At the rev-vdW-DF2 level, Zr(NEtMe)4 adsorbed on bare Al(111) (coverage 0.69 per nm², intact) shows a shortest N(adsorbate)-Al(surface) bond length of 1.99 angstrom.